Simulation summary

At the ωB97M-V/SMD//B3LYP-D4 level, the rupture of the SiH-Si backbond by HF2⁻ in an aqueous medium at a dimer of Si(100) modeled as a Si9 cage with H termination (microsolvated by 3 extra waters, 1 mol/L etchant, associative route) (remark: this method missed its lab check) shows an electronic energy of the reactant complex relative to the isolated reactants of -22.8 kJ mol⁻¹, an E_el(TS1) − E_el(separated reactants) for Si–F bond formation with 2 H transfers of 8.4 kJ mol⁻¹, an adduct-intermediate electronic energy measured from the reactants at infinite separation of 5.0 kJ mol⁻¹, a ZPE-uncorrected electronic energy of TS2 relative to separated reactants, Si-Si breaking plus H transfer of 50.1 kJ mol⁻¹ and a product complex (PC) electronic energy relative to infinitely separated reactants of -115.7 kJ mol⁻¹. According to r²SCAN+rVV10 with HSE06 band edges, interstitial Ru (Ru_i) in rhombohedral Bi2Te3 [R-3m] (remark: a lower state may be missing; spin-orbit coupling matters here, and is left out; less sure for a partly filled d or f shell; a charge may not be stable; this method missed its lab check) has a transition level ε(+2/+3) measured from the VBM of 0.00 eV, a transition level ε(+2/+3) measured down from the CBM of 0.84 eV, a transition level ε(+1/+2) measured from the VBM of 0.55 eV, a transition level ε(+1/+2) measured down from the CBM of 0.30 eV, a transition level ε(0/+1) measured from the VBM of 0.69 eV and a transition level ε(0/+1) measured down from the CBM of 0.15 eV. At the r²SCAN with half a core hole level, an O atom (neighbours Ga at 1.82 Å (which has 4 O), Ga at 1.83 Å (4 O), Zn at 1.97 Å (4 O)) in amorphous indium gallium zinc oxide with an atomic ratio of In:Ga:Zn = 1:3:2 (no defects, quench #5, broadening = 1 eV, energy calibrated to expt. ZnO peak) (remark: not checked against measurements; a learned potential made the glass) shows an O K-edge absorption cross section at the 1st of 2 peaks of 1.63 Mb and an O K-edge XAS peak cross-section (peak 2 of 2) of 0.52 Mb. At the optB86b-vdW on r²SCAN geometries level, Sc migration by the vacancy mechanism in Pd2Si [P-62m] (on Pd's site, paired with a vacancy of Pd) (remark: not checked against measurements) shows a vacancy–solute binding energy, positive for attraction of 0.16 eV. According to HSE06, Mg on B's site next to Si on B's site in h-BN [P63/mmc] (at the measured lattice, charge +1, spin 1/2, about C1 symmetry, nucleus: B with 3 N at 1.43 to 1.44 Å, 1.43 Å from the atom with the most spin) (remark: in a test radical the isotropic part was over 25% off the all-electron value) has an isotropic component of the boron-11 hyperfine interaction of -19.8 MHz and an A_dip(¹¹B) (A∥ = A_iso + 2A_dip) of 4.63 MHz. At the r2SCAN level, an O atom (bonded to 1 In, 1 Ga and 2 Zn; 3.24 Å from the defect) at an O vacancy holding one H (charge -1; as H on metal; the missing O was bonded to 1 In, 1 Ga and 2 Zn; nearest metals Ga at 1.5 Å, Zn at 1.9 Å, In at 2.0 Å, Zn at 2.7 Å and Zn at 2.8 Å) in amorphous indium gallium zinc oxide with an atomic ratio of In:Ga:Zn = 5:1:6 (remark: not checked against measurements; a learned potential made the glass; it may ionize in a larger cell; metals trap two of the electrons, and in HSE06 such forms are almost never as stable as charge +1; without the cell's charged background, about 0.2 eV higher per unit of positive charge; with the core hole its sign may differ) shows an initial-state O 1s core-level shift (CLS) from the mean O binding energy in the defect-free film of 0.12 eV and a ΔE_B(O 1s, initial state) with respect to the same site in the defect-free cell of 0.04 eV. At the r2SCAN level, a complex of N at the O position and Sb at the Sn position (NO–SbSn) in cassiterite (SnO2) (minimum-energy configuration at every charge state) (remark: not checked against measurements) shows a V_rel (q = 0) of -0.3 Å³, a dE_f/dε for biaxial strain in the (001) plane, tension positive, q = 0 of 1 meV/% and a dE_f/dε (uniaxial stress ∥ [100], tensile ε > 0, q = 0) of 0 meV/%. According to transition-state theory on RPBE//r²SCAN+rVV10, the reaction O-GaEt2* + O3 → O-GaEt(CH2CH2-OOOH)* (oxidant's insertion; following O-H* + GaEt3 → O-GaEt2* + C2H6; the grafted Ga is bonded to one O and one OH of the surface) on (010)-oriented β-Ga2O3 with a hydroxylated surface, 5.8 terminal and 5.8 bridge-bonded OH per nm² (1.37 nm² surface cell) (remark: not checked against measurements; a higher saddle may lie on the way; a lower path may exist; one determinant describes ozone poorly) has a log rate (base 10, s⁻¹ per free site) with the gas at 1 Torr as the initial state, at 200 °C of -2.4, a log rate (base 10, s⁻¹ per free site) with the gas at 1 Torr as the initial state, at 300 °C of -1.6 and a log rate (base 10, s⁻¹ per free site) with the gas at 1 Torr as the initial state, at 400 °C of -1.0. At the PBEsol level, a perovskite BaTiO3/BaZrO3 (001) superlattice (2 and 2 cation planes in turn, stress-free, space group Pnc2, pseudocubic axes a ≤ b) (remark: the same calculation in r2SCAN+rVV10 missed its lab check; the cell is polar, so this may be a frozen ferroelectric's response) shows a soft-mode wavenumber along a of 124 cm-1, a soft phonon frequency for polarization along b of 124 cm-1, a frequency of the c-polarised soft phonon of 136 cm-1, a soft-mode dielectric strength normalised to the sum over all polar phonons (E ∥ a) of 0.15, a relative contribution of the soft mode to the lattice dielectric constant along b of 0.15 and a relative contribution of the soft mode to the lattice dielectric constant along c of 0.31. According to DD-r²SCAN, a complex of C at the P position and Sn at the In position (CP–SnIn) in InP (minimum-energy configuration at every charge state) has a V_rel (q = 0) of -22.9 Å³, a dE_f/dε for biaxial strain in the (001) plane, tension positive, q = 0 of 92 meV/%, a strain sensitivity of the defect formation energy under [110] uniaxial tensile stress, signed minimum over orientations (q = 0) of 43 meV/% and a highest slope of formation energy vs. tensile strain among defect orientations, uniaxial stress along [110], charge 0 of 48 meV/%. At the r2SCAN level, Fe replacing Ta at the peak of the γ-surface path for a 1/2[1-11] displacement on (110) in Ta [Im-3m] shows a magnetic moment of Fe at the site nearest the fault plane of 2.12 Bohr magnetons and a m_Fe away from the fault (bulk-like site) of 1.71 Bohr magnetons. According to r²SCAN with semicore states, an In atom (bonded to 6 O at 2.12 to 2.29 Å) in amorphous indium gallium zinc oxide with an atomic ratio of In:Ga:Zn = 3:1:1 (defect-free quenched configuration #5) (remark: such values missed their lab check, which had only other elements; a learned potential made the glass) has a quadrupole coupling constant C_Q of ¹¹⁵In of -149 MHz. At the r²SCAN+rVV10 level, the reaction Si-O + H2 → Si-H + H-O of one molecule with one Si-O bond in a-ZrSiO4 (single Si–O bond (1.61 Å) selected for a low-lying transition state, with the Si under attack coordinated by 4 O and the leaving O coordinated by 1 Si + 1 Zr, angle to the bond 126°, reactant complex (molecule adjacent, unreacted)) (remark: a learned potential made the glass) shows a q_Bader(attacked Si) of 3.23 e, a net atomic charge of the leaving O from Bader analysis of -1.47 e, a Bader charge of the molecule-derived attacking H of -0.01 e and a transferred-H Bader charge of 0.01 e. At the HISS level, an O vacancy near the interface of amorphous Al2O3 on monolayer WSe2 (1.7 Å into the amorphous Al2O3 from interface 1, total charge +2, reaction: H in the O vacancy + H on a nearby anion → the vacancy + H2) (remark: one path at one site in one model; the vacancy has moved by the end; may include a change elsewhere in the stack; the reactants have a lower arrangement; not checked against measurements) shows a reaction energy of -1.12 eV. At the rev-vdW-DF2//r²SCAN+rVV10 level, BCl3 adsorbed at a fluorinated α-Al2O3(0001) surface carrying 5.1 singly coordinated and 5.1 bridging F atoms per nm² (coverage 0.73 per nm², reacted: split into BCl2 (on F) and Cl (on Al), 1 B-Cl bond opened) (remark: not checked against measurements; other products may be lower) shows a reactive adsorption energy from the gas (negative if exothermic) of -0.71 eV. According to r²SCAN with HSE06 band edges, interstitial Ru (Ru_i) in ordered ZnSe0.25S0.75 [P-43m] (ordered compound, μ_i set to the pure elements) (remark: a lower state may be missing; not checked against measurements) has a midgap formation energy of 3.50 eV and a lowest-formation-energy charge state at midgap of 1 e.